{"formula": "Ti₂Co₃Pt₃ intermetallic", "sg": "Pmmm, No. 47", "xc": "r2SCAN+DMFT at 600 K with a fixed double counting, paramagnetic", "band gap of the paramagnetic state from DMFT [eV]": 0.0, "DMFT instantaneous local magnetic moment [μB]": 1.561, "long-time local moment from DMFT [μB]": 0.42}
{"formula": "ZrTiC", "sg": "C2/m", "xc": "PBEsol+DMFT at 600 K with a fixed double counting, paramagnetic", "band gap of the paramagnetic state from DMFT [eV]": 0.0, "m*/m_band (DMFT)": 1.10, "DMFT Sommerfeld coefficient Cel/T per formula unit [mJ/(mol K²)]": 5.1, "largest instantaneous local magnetic moment along one axis from DMFT [μB]": 1.56, "largest persistent on-site moment along one axis in the paramagnetic DMFT solution [μB]": 0.10}
{"formula": "Fe₆Ga intermetallic", "sg": "R3̄m, No. 166", "xc": "PBEsol+DMFT at 600 K with a fixed double counting, paramagnetic", "band gap of the paramagnetic state from DMFT [eV]": 0.0, "largest instantaneous local magnetic moment along one axis from DMFT [μB]": 2.55, "largest persistent on-site moment along one axis in the paramagnetic DMFT solution [μB]": 2.20}
{"formula": "Ti₄Ni₂O (titanium nickel oxide)", "sg": "Fd3̄m, No. 227", "xc": "PBEsol+DMFT at 600 K with a fixed double counting, paramagnetic", "band gap of the paramagnetic state from DMFT [eV]": 0.0, "m*/m_band (DMFT)": 1.36, "DMFT Sommerfeld coefficient Cel/T per formula unit [mJ/(mol K²)]": 39.7, "DMFT instantaneous local magnetic moment [μB]": 1.644, "long-time local moment from DMFT [μB]": 0.34}